DFT results

## SrCd5Bi4 (space group P-3m1), -1% uniaxial strain along [11-20]
SevenNet-0 (machine-learned potential) results
remark: doubtful: the cells may differ in a second way, such as a distortion that only some of them made, so their differences needn't come from the stated change
cell volume per atom: 32.6 Å³ per atom